Simulation summary

Within PBE0-D3(BJ), gaseous Sn(SiMe3)4 is found to have a coordination bond length Sn-Si, central atom to ligand of 2.567 angstrom, an intrinsic atomic orbital charge on the central Sn of -0.14 e and a net Bader charge on the Sn center of 0.00 e. gaseous Sn(SiMe3)Cl3⁻ (doublet, anion of: trichloro(trimethylsilyl)tin) was studied in ωB97X-D3(BJ), where its internuclear separation R(Sn–Si) equals 2.550 angstrom, its center-to-ligand Sn-Cl separation equals 2.524 angstrom, its Cl-Sn-Cl bond angle (min.) equals 119 degrees, its max. bond angle Cl-Sn-Cl equals 121 degrees and its θ_Cl-Sn-Si equals 94 degrees. gaseous Sn(SiCl3)Cl3 (name: trichloro(trichlorosilyl)tin) was studied in ωB97X-D3(BJ), where its internuclear separation R(Sn–Si) equals 2.525 angstrom, its center-to-ligand Sn-Cl separation equals 2.295 angstrom, its angle Cl-Sn-Cl equals 107 degrees and its θ_Cl-Sn-Si equals 112 degrees. gaseous Sn(SiH3)2 (name: bis(silyl)tin) was studied in ωB97X-D3(BJ), where its center-to-ligand Sn-Si separation equals 2.589 angstrom and its angle Si-Sn-Si equals 84 degrees. Within PBE0-D3(BJ), gaseous Sn(SiH3)Cl3 is found to have a coordination bond length Sn-Si, central atom to ligand of 2.567 angstrom, a coordination bond length Sn-Cl, central atom to ligand of 2.318 angstrom, an intrinsic atomic orbital charge on the central Sn of 1.04 e and a net Bader charge on the Sn center of 1.49 e.